When dolomite-type BaB$_{2}$SnO$_{6}$ is calculated with DFT (r2SCAN), the calculated smallest direct gap is 4.824 eV. When V$_{3}$SnC$_{2}$ [P6$_{3}$/mmc] is calculated with DFT (r2SCAN), the formation energy is -0.47 eV/atom. We ran hybrid DFT (HSE06) on B4PAs2Sb [Pmm2] (+1% biaxial strain in the (100) plane, other dimensions held) and found that its calculated smallest direct gap is 1.374 eV. We ran TM on CoB (cobalt monoboride) [I4$_{1}$/amd] (remark: doubtful: it includes the strain energy of another functional's geometry) and found that its energy relative to the Cmcm structure is 19.92 meV/atom. When Sr$_{5}$LaMg$_{2}$Ag$_{4}$ [I4/mmm] is calculated with rMS-RPBEl (remark: doubtful: it includes the strain energy of another functional's geometry), the formation energy is -0.13 eV/atom. We ran DFT-PBEsol on SrCa$_{2}$Zn$_{3}$ [P4/mmm] and found that its lowest optical phonon at the zone centre (negative if imaginary) is 72.67 cm⁻¹, its resistivity from phonons at 300 K (in the basal plane) is 21.21 μΩ cm, its resistivity from phonons at 300 K (along c) is 29.44 μΩ cm, its electron-phonon coupling constant λ is 0.433 and its electrons' mean free path at 300 K is 5.978 nm. When Zr4AuCu [Cmmm] is calculated with MACE-MPA-0 (machine-learned potential), the bulk modulus is 118 GPa. When ZrFe2Si2 [I4/mmm] (on the lattice of GdFe2Si2) is calculated with DFT-PBEsol, the mean distance to the nearest neighbour is 2.420 Å and the mean distance from the Zr site to its 18 nearest neighbours is 3.110 Å. When GaAlN2 [R-3m] (+2.25% uniaxial strain along [0001]) is calculated with DFT (r2SCAN), the mean transverse strain is -0.216 %. We ran PET-OMat-S (machine-learned potential) on CaMgGe [P4/nmm] and found that its bulk modulus is 43 GPa. We ran DFT (r2SCAN) on kesterite Ag$_{2}$ZnSnTe$_{4}$ and found that its mean electron effective mass is 0.06 m_e. We ran DFT-PBEsol on SnHfSi$_{2}$O$_{8}$ [Cmm2] (remark: without LO-TO splitting) and found that its highest zone-center phonon frequency is 860 cm-1. When Ti$_{2}$GaC [R$\bar{3}$m] is calculated with MS-PBEl, the formation energy is -0.78 eV/atom. We ran DFT-PBEsol on Hf$_{2}$S (dihafnium sulfide) [P6$_{3}$/mmc] (+1.2% uniaxial strain along [11-20]) and found that its lowest optical phonon at the zone centre (negative if imaginary) is 74.71 cm⁻¹. We ran TPSS on NaAsTe$_{2}$ [R3m] and found that its volume is 29.4 Å³/atom. When MoVS2Se2 [P3m1] (at 2 GPa) is calculated with DFT (LDA), the density of states within about 0.2 eV of the Fermi level is 0.465 states/eV per atom, the spin polarisation near the Fermi level is -16.25 % and the largest spin moment on one atom is 0.428 μB.